M05-2X gives hexagonal RbAlPH [P6₃mc] a calculated min. direct gap of 5.433 eV.
HSE06 hybrid DFT predicts that trigonal SrMgCu₂Ge₂ [P-3m1] has a calculated Eg of 0.00 eV.